Computed values

CdZn4S3Te2 in R3m, biaxially strained by -0.75% in the (11-20) plane by HISS => atomic volume 24 A^3/atom
SrAlGaB2O7 in R3 by hybrid DFT (HSE06) => atomic volume 14 A^3/atom